- TiRe3Pd10Cu2 in Pmmm: BEEF-vdW (remark: doubtful: it includes the strain energy of another functional's geometry) ΔH_mix relative to Ti2Pd5Cu (I4/mmm) and Re2Pd5Cu (I4/mmm) -6.655 meV atom⁻¹